Calculated properties

1. Ta₂W₃ (R3̄m), uniaxial strain ε = -3% along [0001]: r2SCAN average lateral strain 1.062 %
2. BaBiSe₂F (P4/nmm), uniaxial strain ε = +1.5% along [110]: HSE06 average lateral strain -0.398 %
3. Mg₃Zn₃S₄Se₂ (P3m1), uniaxial strain ε = +2% along [11̄00]: HSE06 average lateral strain -0.606 %
4. In₄Ga₂P₅As (P3m1), uniaxial strain ε = +3% along [11̄00]: HSE06 average lateral strain -0.930 %
5. CsOsF₆ (R3̄m), uniaxial strain ε = +0.5% along [11̄00]: HSE06 average lateral strain -0.088 %
6. Hf₄Co₂Cu (R3̄m), uniaxial strain ε = -1.2% along [0001]: r2SCAN average lateral strain 0.419 %
7. HfZr₄Se₅Te₅ (P3m1), uniaxial strain ε = +1.5% along [11̄00]: r2SCAN+rVV10 average lateral strain -0.308 %
8. Hf₂Ni₃CuGa₂ (P3m1), uniaxial strain ε = +0.75% along [0001]: r2SCAN average lateral strain -0.176 %